DFT results

Compound; Space group; Case; Functional; Remark; Typical distance from B to the nearest B [Å]; Typical distance from B to the nearest Al [Å]; Typical distance from B to the nearest Ni [Å]; Typical distance from Al to the nearest Al [Å]; Typical distance from Al to the nearest Ni [Å]; Typical distance from Ni to the nearest Ni [Å]
Al1 Ni1; Pm-3m, no. 221; B randomly substituted for Al, c = 2.8/100 per lattice site, or 6% relative to Al sites only; PBEsol; many defects may have changed form on relaxing; 4.27; 2.73; 2.11; 2.80; 2.44; 2.79